Q: What does HSE06 hybrid DFT give for a Ga vacancy with added 3 H near the interface of Si3N4 on the polar faces of Al0.25Ga0.75N (3.2 Å into the Al0.25Ga0.75N from interface 1, the metal face, (0001), of Al0.25Ga0.75N against Si3N4) (remark: one site in one model; the defect moves or rebonds away from this site; not checked against measurements)?
A: The binding energy (positive if bound) relative to 3 separate atoms of interstitial H 5.8 Å into the Al0.25Ga0.75N (Fermi level at the VBM of Al0.25Ga0.75N) is -0.47 eV.